TiSb2(101) (I4/mcm)/CaSnO3(100) (Pnma) stack
functional: r²SCAN+rVV10
shortest film–substrate distance: 1.83 Å
interface dipole potential: 0.218 eV

Al(110) (Fm-3m) deposited on InGaP2(100) (P-4m2) [zincblende (110)], coincidence cell 4
functional: r²SCAN+rVV10 with HSE06 band edges
remark: this method failed a lab check: a barrier's change between two metals on one substrate
Schottky barrier to the conduction band: 0.901 eV
Schottky barrier to the valence band: 0.879 eV

bilayer with HfNCl on top of Sb2Te3
functional: r²SCAN+rVV10 with HSE06 band edges
remark: this method failed a lab check: barrier for holes
E_v(Sb2Te3) - E_v(HfNCl): 2.31 eV

bilayer with WS2 on top of ZrSe3
functional: r²SCAN+rVV10 with HSE06 band edges
remark: this method failed a lab check: barrier for holes
E_v(ZrSe3) - E_v(WS2): 0.0278 eV

NdCd(111) (Pm-3m) deposited on Sb2TeSe2(0001) (R3m)
functional: r²SCAN+rVV10 with HSE06 band edges
remark: this method failed a lab check: a barrier's change between two metals on one substrate; 4f levels left out
Schottky barrier to the valence band: 0.670 eV

PrH2(110) (Fm-3m)/CaBr2(110) (Pnnm) stack
functional: r²SCAN+rVV10
shortest film–substrate distance: 2.83 Å
interface dipole potential: -1.21 eV

MoTe2(0001) (P6_3/mmc)/MgCl2(0001) (P-3m1) stack
functional: r²SCAN+rVV10
work of separation: 0.238 J m⁻²
shortest film–substrate distance: 3.97 Å
interface dipole potential: 0.181 eV

SrFI on ZrSe2
functional: r²SCAN+rVV10 with HSE06 band edges
E_c(SrFI) - E_c(ZrSe2): 3.12 eV

Ti(10-10) (P6_3/mmc)/BaTe2(100) (I4/mcm) stack
functional: r²SCAN+rVV10
shortest film–substrate distance: 2.62 Å
interface dipole potential: 0.0672 eV

C2/c Ta2O5(100) on P3221 SiO2(10-10)
functional: r²SCAN+rVV10 with HSE06 band edges
E_v(Ta2O5) - E_v(SiO2): 1.29 eV
E_c(Ta2O5) - E_c(SiO2): -1.89 eV
lab value: the interface of SiO2 with Ta2O5: conduction band offset = 3.1 eV (in size, film)

Fm-3m Co2FeAl(110) on F-43m TiNiSn(110)
functional: r²SCAN+rVV10 with HSE06 band edges
remark: this method failed a lab check: a barrier's change between two metals on one substrate
Schottky barrier to the conduction band: 0.173 eV
Schottky barrier to the valence band: 0.422 eV

Au(111) on top of rutile-type SiO2(100)
functional: r²SCAN+rVV10
remark: this method failed a lab check: a work of adhesion's change between two substrates
work of separation: 0.370 J m⁻²
min(W_sep, 2γ_metal): 0.366 J m⁻²
contact angle: 134 deg
lab value: Au on SiO2: work of adhesion = 0.227 J/m² (1353 K, liquid metal, in high vacuum, sessile drop)

In(101) on top of Sc2Si2O7(110)
functional: r²SCAN+rVV10 with HSE06 band edges
Schottky barrier to the conduction band: 1.58 eV

InxGa1−xP (x = 0.1875)–AlxGa1−xAs (x = 0.75) heterointerface, strained to AlP0.8125Sb0.1875 (110)
functional: HSE06+SOC
E_c(Al0.75Ga0.25As) - E_c(In0.1875Ga0.8125P): -0.191 eV
E_v(In0.1875Ga0.8125P) - E_v(Al0.75Ga0.25As): -0.0846 eV
theoretical band gap of In0.1875Ga0.8125P: 2.10 eV
theoretical band gap of Al0.75Ga0.25As: 1.82 eV

BP(100) (F-43m) on GdNbO4(110) (C2/c)
functional: r²SCAN+rVV10 with HSE06 band edges
remark: 4f levels left out
E_v(BP) - E_v(GdNbO4): 3.50 eV
E_c(BP) - E_c(GdNbO4): 0.258 eV

Hf2Ge(112) (I4/mcm) deposited on AlGaN2(010) (Pmc2_1) [wurtzite (10-10)]
functional: r²SCAN+rVV10 with HSE06 band edges
remark: this method failed a lab check: a barrier's change between two metals on one substrate
Schottky barrier to the conduction band: 1.52 eV
Schottky barrier to the valence band: 2.87 eV

Pd3P2S8(0001) (P-3m1) on SnSb2Te4(0001) (R-3m)
functional: r²SCAN+rVV10 with HSE06 band edges
E_v(Pd3P2S8) - E_v(SnSb2Te4): -2.15 eV
E_c(Pd3P2S8) - E_c(SnSb2Te4): 0.154 eV

P-62m Pd2Si(11-21) on Cmc21 Si2N2O(100)
functional: r²SCAN+rVV10
shortest film–substrate distance: 1.69 Å

HfSiO4(101) (I4_1/amd) on ZnS(110) (F-43m)
functional: r²SCAN+rVV10 with HSE06 band edges
E_v(HfSiO4) - E_v(ZnS): -1.92 eV
E_c(HfSiO4) - E_c(ZnS): 1.97 eV

MoO2(101) (P4_2/mnm) deposited on Zn2PN3(100) (Cmc2_1), coincidence cell 2
functional: r²SCAN+rVV10 with HSE06 band edges
remark: this method failed a lab check: a barrier's change between two metals on one substrate
Schottky barrier to the conduction band: 1.79 eV
Schottky barrier to the valence band: 2.42 eV

Imm2 Cu2SnTe3(101) on P63/mmc BN(0001)
functional: r²SCAN+rVV10
remark: this method failed a lab check: work of separation
work of separation: 0.217 J m⁻²

Nb4O5(201) (P4_2/nmc) deposited on SrY2O4(100) (Pnma)
functional: r²SCAN+rVV10 with HSE06 band edges
remark: this method failed a lab check: a barrier's change between two metals on one substrate
Schottky barrier to the conduction band: 2.07 eV
Schottky barrier to the valence band: 3.23 eV

TiGe2(111) (Fddd)/FeP2(010) (Pnnm) stack
functional: r²SCAN+rVV10
shortest film–substrate distance: 2.25 Å
interface dipole potential: -0.780 eV

CsGeI3(11-20) (R3m)/BaSnO3(100) (Pm-3m) stack, coincidence cell 3
functional: r²SCAN+rVV10
work of separation: 0.304 J m⁻²
shortest film–substrate distance: 2.92 Å
interface dipole potential: 0.202 eV